HSE06 on r2SCAN geometries predicts that an ordered alloy with Se substituting for 1 of 16 Ge atoms in Ge (germanium) in Fd$\bar{3}$m, cubic (charge-neutral Ge$_{15}$Se cell with F$\bar{4}$3m symmetry, under [111] uniaxial tensile stress, remaining stresses zero) (remark: on a coarse k-mesh that may miss the band edges) has a band gap (from the highest filled to the lowest empty level, so zero if the guest adds carriers, at r2SCAN's highest stress) of 0.00 eV. HSE06 on r2SCAN geometries predicts that BaF$_2$ (barium difluoride) in Fm$\bar{3}$m, cubic (fluorite phase, (001)[100] shear deformation with the remaining strain components free to relax) (remark: past the first instability in r2SCAN; on a coarse k-mesh that may miss the band edges) has a band gap (at r2SCAN's highest stress) of 8.07 eV.